DFT results

We ran r2SCAN+D4 on a F-on-O substitution (5-fold site) in Rb₂Sb₂Al₂O₇ (P3̄m1, #164) (site fraction 1/14) (remark: doubtful: it includes the strain energy of another functional's geometry) and found that its substitution energy is 0.04 eV. We ran r²SCAN on Zn4SiGe3O12 (Cm) and found that its D_calc is 4.464 g/cm3, its mean nearest-neighbour distance is 1.760 Å, its unit-cell parameter a is 13.54 Å, its b-axis length is 5.658 Å, its lattice constant c is 9.476 Å and its conventional-cell β is 134.2 degrees. We ran PET-OMAD-S (machine-learned potential) on the (110) surface plane of RhTaZr₂ (P4/mmm, #123) (film thickness 9.3 Å) and found that its specific surface energy is 1.70 J/m2. When WMo3Se3Te5 (P1) is calculated with r2SCAN+rVV10, the unit-cell parameter a is 3.450 Å, the b-axis length is 5.976 Å and the lattice constant c is 14.24 Å. We ran PBEsol+DMFT on a (100) film of HfMn2P2 (about 8 Å thick (on the ordered crystal's own axes), with Cr for the outermost Mn) and found that its largest lasting magnetic moment of any d shell in the paramagnetic regime is 2.483 Bohr magnetons and its largest instantaneous d-shell moment m_inst is 3.011 Bohr magnetons. We ran HSE on a neutral O monovacancy (next to 5 Mg and 1 Zn) in ZnVMg₆O₈ (P4/mmm, #123) (32-atom cell, chemical potentials of the pure elements) and found that its defect formation enthalpy ΔH_f is 6.20 eV. We ran HSE on the (112̄0) surface plane of FeYGe₂ (R3̄m, #166) (film thickness 4.0 Å) (remark: not the ground state) and found that its magnetic moment is 0.69 μB/atom. We ran r2SCAN+SOC on a neutral Al-on-Si antisite defect (4-fold site) in AlNi₄Y₂Si₃ (P4̄m2, #115) (30 atoms per supercell) and found that its density of electronic states g(E) within roughly 0.4 eV on either side of the Fermi level is 0.604 states/eV per atom. We ran r2SCAN+D3(BJ) on Ni₅AsTeSe (Cmcm, #63) and found that its volume per atom is 15.1 Å³/atom. We ran r²SCAN on the (001) surface plane of Pt₂Mo (Immm, #71) (film thickness 12.4 Å) and found that its specific surface energy is 2.46 J/m2. When a Pb-on-Al substitution (site 2 of 5) in Al₇La₂Mg (P4̄m2, #115) (site fraction 1/28) is calculated with optB86b-vdW (remark: doubtful: it includes the strain energy of another functional's geometry), the substitution energy is 1.11 eV. We ran HSE on a neutral Mo monovacancy (next to 6 Se) in Mo₂Se₃Te (R3m, #160) (24 atoms per supercell) (remark: doubtful: the moment doesn't fit the electron count, so bands are partly filled on this k-mesh) and found that its computed E_LUMO − E_HOMO is 0.000 eV, its net magnetic moment of the simulation cell (spin only) is 1.5 Bohr magnetons and its largest single-site spin moment (m_max) is 0.319 Bohr magnetons. When the (010) surface plane of Ni₄Pt₃Fe (Immm, #71) (film thickness 5.6 Å) is calculated with r2SCAN+rVV10, the electron work function is 5.19 eV. When Zn₃Cd₂S₄Se (Imm2, #44) is calculated with r2SCAN+SOC (remark: doubtful: it includes the strain energy of another functional's geometry), the ΔH_f is -0.88 eV atom⁻¹. When the (100) surface plane of CuScSSe (C2/m, #12) (film thickness 18.6 Å) is calculated with r2SCAN+D3(BJ), the E_vac − E_VBM is 4.84 eV. When ZnMgSn₄O₆ (Pm, #6) is calculated with HSE, the strong-absorption onset (α = 10 μm⁻¹) is 2.455 eV, the 589 nm reflectivity is 20.13 %, the real refractive index (589 nm) is 2.626, the k at 589 nm is 0.059, the real refractive index (193 nm) is 1.531 and the k at 193 nm is 0.839. When a (110) slab of InCu₂Mg (approximately 11 Å thick, with Zn on the outermost Cu sites) is calculated with r²SCAN (remark: doubtful), the density of electronic states g(E) within roughly 0.2 eV on either side of the Fermi level is 0.291 states/eV per atom. We ran HISS on the (100) surface plane of SnCd₂SiP₄ (I4̄, #82) (film thickness 8.6 Å) and found that its computed bandgap is 1.66 eV. We ran HSE on neutral interstitial H in Sc₈As₃Te₄S (R3̄m, #166) (32 atoms per supercell) and found that its density of electronic states g(E) within roughly 0.4 eV on either side of the Fermi level is 0.335 states/eV per atom. When a neutral Mg vacancy in Mg2ScZn9 (C2/m) (36-atom cell) is calculated with r²SCAN, the density of electronic states g(E) within roughly 0.4 eV on either side of the Fermi level is 0.334 states/eV per atom. We ran TASK on a two-dimensional crystal of HfTeSe₄ (C2/m, #12) (3-layer slab) and found that its E_vac − E_VBM is 5.57 eV. We ran HSE on the (11-20) surface of CsMnBiCl6 (P312) (3.4 Å film) and found that its magnetic moment is 0.56 μB/atom. When the (001) surface plane of ZrS₂ (Fd3̄m, #227) (film thickness 5.1 Å) is calculated with MS-B86bl, the E_vac − E_CBM is 4.37 eV. When the (010) surface of Y6Rh5Cu (Cmmm) (21.5 Å film) is calculated with r²SCAN, the density of electronic states g(E) within roughly 0.2 eV on either side of the Fermi level is 0.521 states/eV per atom. We ran r²SCAN on a Ga-on-Zn substitution (next to 10 Zn) in Zn₁₁HfMg (P1̄, #2) (site fraction 1/22) and found that its substitution energy is 0.34 eV. We ran HSE on a Na-on-Ag substitution in chalcopyrite AlAgSe₂ (site fraction 1/10) and found that its unit-cell parameter a is 6.048 Å, its lattice constant c is 10.92 Å, its average bond length at the dopant site (4 nearest neighbors) is 2.783 Å and its relative change in volume per atom is 0.708 %. We ran GGA-PBEsol on the (100) surface plane of ZnNi₂Ca₂ (Immm, #71) (film thickness 8.2 Å) and found that its specific surface energy is 1.07 J/m2. When the (001) surface of InAs (P42/mnm) (6.5 Å film) is calculated with PBEsol+D3(BJ) (remark: doubtful: it includes the strain energy of another functional's geometry), the specific surface energy is 0.78 J/m2. When InAs (F-43m) is measured, the surface energy is 0.43 J/m² (single crystal, (110) face, indentation). When the (0001) surface of Mg3Zr4 (P63/m) (12.4 Å film) is calculated with HSE03, the electron work function is 4.03 eV. When PtSr₂I (P2₁/m, #11) is calculated with r2SCAN+D3(BJ), the density of electronic states g(E) within roughly 0.4 eV on either side of the Fermi level is 0.396 states/eV per atom. We ran GGA-PBEsol on the (100) surface plane of Zn₃Ni₄Ge (I4/mmm, #139) (film thickness 5.7 Å) and found that its density of electronic states g(E) within roughly 0.2 eV on either side of the Fermi level is 0.568 states/eV per atom. When the (110) surface of Cu2HgGeSe2Te2 (Fmm2) (14.9 Å film) is calculated with vdW-DF3-opt2, the density of electronic states g(E) within roughly 0.2 eV on either side of the Fermi level is 0.274 states/eV per atom.